Calculated properties

When gaseous SeMe(NEt2) (name: (diethylamido)(methyl)selenium) is calculated with G0W0@ωB97X-D3(BJ)//ωB97X-D3(BJ) (remark: not checked against measurements), the ionization energy of occupied level 15, counted from the highest, degenerate levels grouped is 20.2 eV, the ionization energy of occupied level 16, counted from the highest, degenerate levels grouped is 20.9 eV, the ionization energy of occupied level 17, counted from the highest, degenerate levels grouped is 22.9 eV, the ionization energy of occupied level 18, counted from the highest, degenerate levels grouped is 23.8 eV, the ionization energy of occupied level 19, counted from the highest, degenerate levels grouped is 24.4 eV and the ionization energy of occupied level 20, counted from the highest, degenerate levels grouped is 28.0 eV.